Simulation summary

PBEsol predicts that a single sodium atom on the (111) face of palladium has a shortest distance to an Pd atom at the most stable adsorption site of 2.87 angstrom, an elevation above the unadsorbed surface's outermost atom at the energetically lowest site of 2.38 angstrom, a Bader charge at the lowest-energy site of 0.83 e, a magnitude of the adatom's Hirshfeld magnetic moment (spin only) at the lowest-energy site of 0.00 μB and an E_hcp − E_fcc of -0.005 eV.